| Compound | Symmetry | System | Theory | Remark | ε(0) | lab value |
|---|---|---|---|---|---|---|
| CsBa₂TaO₅ | Immm, no. 71 | at the lattice parameters of RbBa₂TaO₅ | DFT (r2SCAN) | - | 29.7 | - |
| Cu2Al2SeS3 | Pm | - | DFT (r2SCAN) | - | 5.5 | - |
| Ca₂AuO₂Br | R-3m, no. 166 | biaxial ε∥ = -4.5%, (0001) plane | DFT (PBEsol) | - | 8.6 | - |
| BaSr₂BPO₃ | P6₃mc, no. 186 | - | r2SCAN+D3(BJ) | - | 12.0 | - |
| NaBiSeTe | R3m, no. 160 | - | DFT (PBEsol) | - | 37.5 | - |
| Cd₆S₄TeSe | Cm, no. 8 | - | DFT (r2SCAN) | - | 9.6 | - |
| RaSrPd2O6 | P3m1 | - | DFT (r2SCAN) | - | 15.5 | - |
| BaHSI | P6₃mc, no. 186 | - | r2SCAN+D3(BJ)-ATM | - | 6.4 | - |
| LiAgTe | Cmme, no. 67 | - | DFT (PBEsol) | - | 8.7 | - |
| CdAl2O4 | Pnma | - | r2SCAN+D3(BJ) | - | 12.3 | - |
| KNaMg₂As₂ | P4mm, no. 99 | - | DFT (r2SCAN) | - | 14.0 | - |
| AuAgF6 | R-3 | - | DFT (PBEsol) | doubtful | 18.0 | - |
| K2Rb2SeSO6 | P3m1 | - | r2SCAN+D3(BJ) | - | 6.9 | - |
| Zn₆S₃TeSe₂ | C2, no. 5 | - | DFT (r2SCAN) | - | 9.4 | - |
| Rb₂AlH₅ | P4/mmm, no. 123 | at the lattice parameters of Cs₂AlH₅ | DFT (PBEsol) | - | 10.2 | - |
| Mg₃ZnSe₄ | I-42m, no. 121 | - | DFT (PBEsol) | - | 7.9 | - |
| PdTl₂F₆ | Fm-3m, no. 225 | - | DFT (PBEsol) | doubtful: two programs disagree under PBEsol | 16.1 | - |
| KBiSe₂ | R3m, no. 160 | at 1.5 GPa | DFT (PBEsol) | - | 27.4 | - |
| CaCdAsH | P6₃mc, no. 186 | uniaxial strain ∥ [11-20]: +1.5%, transverse dimensions constant | DFT (PBEsol) | doubtful | 17.2 | - |
| Mg₂Ag₄Si₂SeS₇ | Pm, no. 6 | - | DFT (r2SCAN) | - | 7.8 | - |
| HgBe3S3Se | R3m | +2% uniaxial strain along [11-20], other dimensions held | DFT (r2SCAN) | - | 10.6 | - |
| ZrTi₂Ni₃Si₃ | P3m1, no. 156 | - | DFT (PBEsol) | doubtful | 27.0 | - |
| BaSrLa₄Zn₂O₁₀ | I422, no. 97 | - | DFT (PBEsol) | - | 55.8 | - |
| BNbO₄ | F-43m, no. 216 | - | DFT (PBEsol) | - | 5.5 | - |
| Fr₂CsK₃Br₆ | C2/m, no. 12 | - | DFT (r2SCAN) | - | 5.3 | - |
| KNbO3 | P4mm | +2% uniaxial strain along [001] | DFT (LDA) | - | 357.2 | unstrained KNbO3 (perovskite, Amm2): static permittivity 700 (298 K) |
| ZrGeO4 | Cmmm | -3% biaxial strain in the (001) plane | DFT (PBEsol) | - | 24.2 | - |
| Ga₄SiGeSe₂ | I-4, no. 82 | - | r2SCAN+D3(BJ) | doubtful | 14.6 | - |
| AgAlO2 | P63/mmc | +0.75% biaxial strain in the (11-20) plane | GAM | - | 11.2 | - |
| KNaMg2Sn4O10F2 | C2/m | - | DFT (PBEsol) | - | 9.0 | - |
| Na₂CdCl₄ | Cmmm, no. 65 | at the lattice parameters of Na₂CdBr₄ | DFT (r2SCAN) | - | 7.6 | - |
| TlGaF₆ | R-3, no. 148 | - | DFT (PBEsol) | - | 7.9 | - |